{"formula": "trigonal Si5C3", "sg": "P3m1", "case": "(11-20) surface plane, thickness t = 4.8 Å", "xc": "DFT-HSE06", "ionization potential [eV]": 4.7}
{"formula": "trigonal TiCo2NiSi5", "sg": "P3m1", "case": "neutral Ni on the Co site (Ni_Co) (next to 5 Si and 3 Ti), 36-atom simulation cell", "xc": "r2SCAN-L", "density of states within about 0.4 eV of the Fermi level [states/eV per atom]": 0.371}
{"formula": "Ca3NiGa3", "sg": "P-1", "case": "Fe substituting for Ni, 1 in 4", "xc": "DFT-HSE06", "density of states within about 0.4 eV of the Fermi level [states/eV per atom]": 0.477, "spin polarisation near the Fermi level [%]": 1.47, "net spin moment of the cell [μB]": 2.557, "largest spin moment on one atom [μB]": 3.006}
{"formula": "graţianite (MnBi2S4)", "case": "neutral missing Bi atom (V_Bi) (7-fold site), 28-atom simulation cell", "xc": "optB86b-vdW", "remark": "not the ground state", "net spin moment of the cell [μB]": 17, "largest spin moment on one atom [μB]": 4.197}
{"formula": "monoclinic Ta4NbN5", "sg": "Cm", "case": "Ta-site Hf (Hf_Ta) (site 3 of 4), 1 in every 12 substituted", "xc": "DFT-PBEsol", "substitution energy [eV]": -0.2}
{"formula": "monoclinic MoRu6", "sg": "C2/m", "case": "(100) surface plane, thickness t = 8.4 Å", "xc": "MS1", "work function [eV]": 4.3}
{"formula": "orthorhombic NaAgF4", "sg": "Fmmm", "xc": "DFT-PBEsol", "remark": "doubtful: it relaxed to a cell whose proportions differ from the given one's by over 8%", "calculated widest gap near the Fermi level [eV]": 3.780, "calculated gap between filled and empty levels [eV]": 1.491}
{"formula": "In7P2As2Sb3", "sg": "P1", "case": "neutral In vacancy (site 6 of 7), 28-atom cell", "xc": "DFT-HSE06", "calculated gap between filled and empty levels [eV]": 0.000}
{"formula": "rhombohedral MgSc2Hf", "sg": "R-3m", "xc": "DFT-r2SCAN", "density of states within about 0.2 eV of the Fermi level [states/eV per atom]": 1.229, "mean Fermi velocity [10⁵ m/s]": 1.824}
{"formula": "tetragonal Y2PdIn8", "sg": "P4/mmm", "case": "In-site Ag (Ag_In) (site 1 of 3), 1 in every 24 substituted", "xc": "DFT-r2SCAN", "remark": "doubtful", "substitution energy [eV]": 0.2}
{"formula": "TiTa2VC3", "sg": "R3m", "case": "N substituting for C (next to 3 Ta and 3 V), 1 in 12", "xc": "DFT-PBEsol", "remark": "doubtful: the average over energy may be far from the value at the Fermi level itself, and can even change the other way", "density of states within about 0.4 eV of the Fermi level [states/eV per atom]": 0.518}
{"formula": "tetragonal Ga4AlSb5", "sg": "I-4m2", "case": "(100) surface plane, thickness t = 4.3 Å", "xc": "DFT-PBEsol", "electron affinity [eV]": 4.0}
{"formula": "tetragonal Sc5Ru4Rh", "sg": "P4/mmm", "xc": "DFT-HSE06", "density of states within about 0.2 eV of the Fermi level [states/eV per atom]": 0.447}
{"formula": "trigonal MnFe4Co", "sg": "P3m1", "case": "(11-20) surface plane, thickness t = 3.6 Å", "xc": "DFT-PBEsol", "remark": "doubtful: a missing or small moment may come from starting with too little spin, or none", "density of states within about 0.2 eV of the Fermi level [states/eV per atom]": 1.933}
{"formula": "orthorhombic YC2 (yttrium dicarbide)", "sg": "Fmmm", "xc": "rMS-RPBEl", "density of states within about 0.4 eV of the Fermi level [states/eV per atom]": 0.260}
{"formula": "triclinic InAl5P2BiAs3", "sg": "P1", "xc": "MACE-MPA-0 (machine-learned potential)", "formation energy [eV per atom]": -0.3}